compound, symmetry, case, theory, "calculated direct gap Eg,dir [eV]"
La2ScAlO6, I4/m, +2% biaxial strain in the (001) plane, HSE, 5.155
WMoSe₃Te, P3m1, "-2.25% uniaxial strain along [1-100], other dimensions held", LDA (VWN), 1.124
Ge₂SiN₄, Cc, +1.5% biaxial strain in the (100) plane, HSE06@PBE, 4.015
antifluorite Li₂Te, -, -, GGA-PBE, 3.140